According to r2SCAN-L, LaScP (I4/mmm, tetragonal) (remark: doubtful: it includes the strain energy of another functional's geometry) has a heat of formation of -1.12 eV per atom.
At the SevenNet-l3i5 (machine-learned potential) level, the V_{Ni}[0] defect (site 3 of 5) in NbCrNi14 (P4/mmm, tetragonal) (32-atom cell, from the pure elements) shows an E_form of 1.43 eV.
According to r2SCAN, the tetragonal MnRh2Sb(1 0 0) surface (6.1 Å film) has a magnetic moment of 1.09 μB per atom.
According to HISS, the Ir2PdGa3(1 1 0) surface (P4/mmm, tetragonal) (10.3 Å film) has a WF of 5.14 eV.
At the LDA level, the Au_{Ag} defect in W4Ag (I4/m, tetragonal) (1 in 5) (remark: doubtful: it includes the strain energy of another functional's geometry) shows a substitutional energy of -0.65 eV.
At the optB86b-vdW level, tribarium silicate (P-43m, cubic) shows a theoretical max. energy gap near EF of 2.980 eV and a theoretical electronic gap between occupied and empty levels of 2.980 eV.
According to TM, dihafnium silicide (P-62m, hexagonal) has an electronic DOS in a window of about ±0.4 eV centered on the Fermi energy of 0.521 states/eV per atom.
At the GAM level, the Li_{Ag} defect (site 6 of 6) in Ag2Cu (P3m1, trigonal) (1 in 24) shows an electronic DOS in a window of about ±0.4 eV centered on the Fermi energy of 0.271 states/eV per atom.
According to PBEsol, Sn substituting for As in Cu3AsS2Se2 (Fmm2) (1 in 4) has a substitutional energy of -1.08 eV.
At the PBEsol level, the TaTi2SiC4(11-20) surface (P3m1, trigonal) (4.9 Å film) shows a theoretical bandgap energy of 0.00 eV.
At the HSE06 level, NaLi2BiO4 (Fmmm, orthorhombic) shows an onset of the high-absorption region (α ≥ 10/μm) of 3.073 eV, a reflectance at 589 nm of 14.54 %, a refractive index n (λ = 589 nm) of 2.233, an imaginary refractive index (589 nm) of 0.000, a refractive index n (λ = 193 nm) of 1.936 and an imaginary refractive index (193 nm) of 0.915.
At the r2SCAN+D3(BJ)-ATM level, Ga substituting for Sn in Mg2Sn2GeO8 (C2/m) (1 in 4) shows a substitutional energy of 1.24 eV.
According to HSE03, the Zr3Ti2N5(1 1 0) surface (I4/mmm, tetragonal) (8.9 Å film) has a theoretical bandgap energy of 0.00 eV.
At the HSE06 level, the LaRhGa(1 0 0) surface (P4/nmm, tetragonal) (6.4 Å film) shows a theoretical bandgap energy of 0.00 eV.
At the r2SCAN level, the S_{Se} defect in Sc3SiSe2 (Immm, orthorhombic) (10% S) shows an electronic DOS in a window of about ±0.4 eV centered on the Fermi energy of 0.330 states/eV per atom.
At the TM level, Zn substituting for Al (site 6 of 6) in CoCu3Al6 (P3m1) (1 in 18) shows an electronic DOS in a window of about ±0.4 eV centered on the Fermi energy of 0.217 states/eV per atom.